Calculations on TaZnGa2 (space group P4/mmm, no. 123) with MS2 (remark: doubtful) yield an average Fermi velocity of 6.104 10⁵ m/s.

Calculations on USn (space group R-3m) with GGA-PBEsol yield an average Fermi velocity of 2.362 10⁵ m/s, a spin polarisation of the electronic states near the Fermi level of 59.90 %, a maximum spin magnetic moment on a single atom of 1.798 Bohr magnetons and an energy per atom referenced to the P4/mmm structure of -19.91 meV atom⁻¹.

With GGA-PBEsol, we obtain for Ni2CoGe (space group F-43m, no. 216) an average Fermi velocity of 1.894 10⁵ m/s.

Calculations on TaMoIrRh (space group Pmmm) (on the lattice of WMoIrRh) with GGA-PBEsol (remark: doubtful) yield an average Fermi velocity of 5.782 10⁵ m/s.

Calculations on MoIr2 (space group P6/mmm, no. 191) (at the lattice parameters of MoNi2) with r²SCAN (remark: doubtful) yield an average Fermi velocity of 7.002 10⁵ m/s.

Calculations on WCo2Pt (space group P4/mmm, no. 123) with r2SCAN-L yield an average Fermi velocity of 2.125 10⁵ m/s.

Calculations on VPd3 (space group Pm-3m) (+0.5% biaxial strain in the (001) plane) with WC (remark: doubtful) yield an average Fermi velocity of 2.080 10⁵ m/s.

Calculations on Hf2ReRh (space group P4/mmm, no. 123) with rSCAN (remark: doubtful) yield an average Fermi velocity of 4.875 10⁵ m/s.

Calculations on WCo2Ni (space group P4/mmm, no. 123) with vdW-DF-C09 yield an average Fermi velocity of 2.389 10⁵ m/s.

With WC, we obtain for NbAu2 (space group P6/mmm, no. 191) (+3% biaxial strain in (0001), no Poisson relaxation) (remark: doubtful) an average Fermi velocity of 5.139 10⁵ m/s.

With GGA-PBEsol, we obtain for PdCu2Si (space group P4/mmm, no. 123) (remark: doubtful) an average Fermi velocity of 7.397 10⁵ m/s.

Calculations on L12 LaSn3 with LDA (VWN) yield an average Fermi velocity of 6.079 10⁵ m/s.

Calculations on CaIn2Sb (space group P4/mmm) with AM05 (remark: doubtful) yield an average Fermi velocity of 7.631 10⁵ m/s.

Calculations on Ni2CoSn (space group F-43m, no. 216) with GGA-PBEsol yield an average Fermi velocity of 1.847 10⁵ m/s, a spin polarisation of the electronic states near the Fermi level of -46.56 % and a maximum spin magnetic moment on a single atom of 0.571 Bohr magnetons.

Calculations on hcp Mn (space group P63/mmc, no. 194) (calculated at 10 GPa from an initial hcp cell) with HSE (remark: doubtful) yield an average Fermi velocity of 4.973 10⁵ m/s.

With r²SCAN, we obtain for ordered Hf0.5Zr0.5N (space group P-6m2, no. 187) (remark: doubtful) an average Fermi velocity of 4.718 10⁵ m/s.

Calculations on WRhNi2 (space group I4/mmm, no. 139) (-1% isotropic strain within the (100) plane) with WC yield an average Fermi velocity of 3.231 10⁵ m/s.

With r²SCAN, we obtain for L10 AuCu ([110] axis strained uniaxially by +1.6%) (remark: doubtful) an average Fermi velocity of 10.39 10⁵ m/s.

Calculations on IrCo3 (space group Pm-3m, no. 221) with WC yield an average Fermi velocity of 2.594 10⁵ m/s and a maximum spin magnetic moment on a single atom of 1.645 Bohr magnetons.

Calculations on Ca2In (space group I4/mmm, no. 139) with optB88-vdW yield an average Fermi velocity of 5.225 10⁵ m/s.

With r²SCAN, we obtain for LiNbPt2 (space group P4/mmm, no. 123) (remark: doubtful) an average Fermi velocity of 5.665 10⁵ m/s.

With optB88-vdW, we obtain for PtGe (space group P63/mmc, no. 194) (at the lattice parameters of ZrGe) (remark: doubtful) an average Fermi velocity of 5.925 10⁵ m/s.

Calculations on ordered Si0.5Sn0.25Ge0.25 (space group C2/m, no. 12) with r²SCAN yield an average Fermi velocity of 9.173 10⁵ m/s.

Calculations on TiAu2 (space group I4/mmm) (-1.5% biaxial strain in the (110) plane) with AM05 yield an average Fermi velocity of 1.607 10⁵ m/s.

With AM05, we obtain for Hf2GaC (space group R3m, no. 160) (under an applied pressure of 2 GPa) an average Fermi velocity of 5.824 10⁵ m/s.

With LDA (VWN), we obtain for Cu3Au-type PtCu3 ([110] axis strained uniaxially by -1.5%) (remark: doubtful) an average Fermi velocity of 5.079 10⁵ m/s.

With rSCAN, we obtain for CsCl-type CoSi ([001] axis strained uniaxially by +0.8%) an average Fermi velocity of 2.630 10⁵ m/s, a spin polarisation of the electronic states near the Fermi level of -64.06 % and a maximum spin magnetic moment on a single atom of 0.934 Bohr magnetons.

With GGA-PBEsol, we obtain for Ti3Mo (space group I4/mmm, no. 139) an average Fermi velocity of 2.289 10⁵ m/s and an energy per atom referenced to the Immm structure of 114.2 meV atom⁻¹.

With r²SCAN, we obtain for Ti (space group P6/mmm) (+1% uniaxial strain along [0001], other dimensions held) an average Fermi velocity of 2.201 10⁵ m/s, an energy difference ΔE with respect to the unstrained lattice of 1.468 meV atom⁻¹ and a uniaxial tensile stress (negative in compression) of 2.622 GPa.

With rev-vdW-DF2, we obtain for TaSiC2 (space group Pmm2, no. 25) (remark: doubtful) an average Fermi velocity of 3.876 10⁵ m/s.

With r²SCAN, we obtain for hcp Cd (under an applied pressure of 1.5 GPa) (remark: doubtful) an average Fermi velocity of 12.42 10⁵ m/s.

Calculations on B2 YbIn with HSE yield an average Fermi velocity of 9.622 10⁵ m/s.